Calculated properties

CpCo(CO)2 adsorbed on bare Pt(111), coverage 0.94 × 10¹⁴ cm⁻², molecular state / r2SCAN+rVV10 (remark: the program warned about an electronic state) / shortest bond from adsorbate Co to surface Pt 2.69 Å / shortest bond from adsorbate C to surface Pt 1.98 Å / largest change in Co-C bond length on adsorption 0.172 Å / largest change in C-C bond length on adsorption -0.023 Å / largest change in C-O bond length on adsorption 0.022 Å